Computed values

Compound & Case & Functional & Remark & Energy of the segregated solute minus that of the solute at an interstitial site in bulk NiSi$_2$ [eV] \\
\hline
O interstitial at the Σ5 (310)/[001] symmetric tilt GB in NiSi$_2$ (fluorite structure) & most stable interstitial segregation site, A = 0.92 nm² per solute atom & r2SCAN & not checked against measurements & -1.72 \\